DFT results

PBE run on orthorhombic Ti4VCN4(001) (space group Immm), 22.3 Å thick film finished: E_vac − EF = 3.31 eV
PBEsol run on hexagonal Ni2Ge(11-20) (space group P63/mmc), 6.0 Å thick film finished: E_vac − EF = 4.90 eV
r2SCAN run on TiNbSi4 (space group F222), (110) surface, 8.3 Å film finished: E_vac − EF = 4.13 eV
rev-vdW-DF2 run on alpha-TiCl3, sheet, 2 layers thick finished: E_vac − EF = 5.37 eV
PBEsol run on orthorhombic HfTiGe2Si2(110) (space group F222), 4.4 Å thick film finished: E_vac − EF = 4.56 eV
PBEsol run on ScCd3 (space group P63/mmc), (0001) surface, 12.0 Å film finished: E_vac − EF = 3.96 eV
vdW-DF-C09 run on tetragonal RuCuAl4(100) (space group I422), 12.0 Å thick film finished: E_vac − EF = 4.08 eV
rSCAN run on tetragonal TaAs(110) (space group I41md), 4.9 Å thick film finished: E_vac − EF = 4.70 eV
PBEsol run on tetragonal TiAu4(110) (space group I4/m), 9.1 Å thick film finished: E_vac − EF = 5.04 eV
PBE run on tetragonal Nb5CN4(110) (space group I4/m), 19.7 Å thick film finished: E_vac − EF = 3.27 eV
PBE run on Hf, (10-10) film, ~11 Å thick, outermost Hf replaced by Sc finished: E_vac − EF = 3.29 eV
AM05 run on orthorhombic CrTaO4(100) (space group Cmmm), 9.7 Å thick film finished: E_vac − EF = 4.68 eV
rev-vdW-DF2 run on WSiC2 (space group R3m), (11-20) surface, 4.6 Å film finished: E_vac − EF = 4.70 eV
PBE run on CuAu-type NaBi(101), 14.1 Å thick film finished: E_vac − EF = 3.38 eV
r2SCAN run on cubic RuGe(110) (space group Pm-3m), 12.9 Å thick film finished: E_vac − EF = 4.81 eV
r2SCAN run on tetragonal MnSi2(101) (space group I4/mcm), 3.6 Å thick film (remark: doubtful) finished: E_vac − EF = 4.73 eV
PBEsol run on Ce2NAs, (11-20) film, around 8 Å in thickness, indices relative to the ordered structure's axes finished: E_vac − EF = 2.79 eV
PBE run on V2HfTa2C5 (space group Immm), (010) surface, 8.8 Å film finished: E_vac − EF = 3.46 eV
LDA run on CuSn4 (space group Ccce), (110) surface, 11.1 Å film finished: E_vac − EF = 4.39 eV
PBEsol run on monoclinic TaAsP(100) (space group C2/m), 8.0 Å thick film finished: E_vac − EF = 4.99 eV
PBE run on hexagonal HfZrN2(11-20) (space group P-6m2), 9.5 Å thick film finished: E_vac − EF = 3.81 eV
PBEsol run on orthorhombic Mg2LaNi(001) (space group Cmcm), 4.1 Å thick film finished: E_vac − EF = 3.26 eV
LDA run on 4Hb-TaSe2, sheet, 2 layers thick (remark: doubtful) finished: E_vac − EF = 5.66 eV
LDA run on orthorhombic TiNbO4(100) (space group Cmmm), 9.9 Å thick film finished: E_vac − EF = 5.29 eV